Computed values

Within r2SCAN+U, rhombohedral LiAl(CO3)2 in R-3, #148 is found to have a ΔH_f of -2.19 eV/atom.

YAlO3 in Pnma was studied in r2SCAN+rVV10, where its rigidity modulus equals 127 GPa and its Young's modulus equals 319 GPa.

The (21-30) surface of ScCu3Al2 in P63/mmc was studied in r2SCAN meta-GGA, where its work function equals 4.41 eV.

In5S7 in C2/m was studied in r2SCAN meta-GGA, where its atomic volume equals 22.9 Å³/atom.

Within r2SCAN+rVV10, rhombohedral Zr3ON in R-3, #148 is found to have a calculated energy gap of 0.00 eV.

Within r2SCAN+rVV10, orthorhombic Pb15TiO17 in Pmm2, #25 is found to have a ΔH_f of -1.47 eV/atom.

monoclinic HgCd2S3 in Cc, #9 (temperature: 300, mass of: Hg, mass: 112.4) was studied in Boltzmann equation in r2SCAN, with Hg's mass set to 112.4, where its average lattice thermal conductivity at 300 K (BTE, r2SCAN) with the atomic mass of one element changed equals 1.93 W m⁻¹ K⁻¹, its largest principal value of the r2SCAN BTE lattice thermal conductivity tensor at 300 K with the mass of one element artificially altered equals 2.02 W m⁻¹ K⁻¹, its lattice thermal conductivity along the least conductive direction at 300 K (BTE, r2SCAN, one element's atomic mass modified) equals 1.87 W m⁻¹ K⁻¹, its κ_lat anisotropy ratio (max/min) at 300 K from the r2SCAN phonon BTE with mass substitution on a single element equals 1.08, its r2SCAN BTE isotope-pure κ_ph at T = 300 K, averaged over directions, with one element assigned a different mass equals 1.95 W m⁻¹ K⁻¹ and its mean relative phonon linewidth at 300 K (BTE, r2SCAN, one element's mass changed) equals 2.69 %.

Within GGA-PBEsol, orthorhombic Nb4GeC2 in Cmcm, #63 is found to have an electrical resistivity due to phonon scattering at 300 K along the least resistive direction, with spin-orbit interaction of 33.88 uOhm cm, an electrical resistivity anisotropy ratio (max/min) including spin-orbit coupling of 1.55, a Ziman electron-phonon resistivity at 77 K with SOC of 5.08 uOhm cm, a phonon-limited TCR at 300 K with SOC of 0.404 % per K, a Drude relaxation time at 300 K with spin-orbit coupling of 11.0 fs and an unscreened plasma energy ħω_p (PBEsol, spin-orbit interaction included) of 3.22 eV.